BH$_3$ adsorption complex on clean Ru(0001), coverage 0.99 per nm², intact | RPBE | shortest bond from adsorbate B to surface Ru: 2.16 Å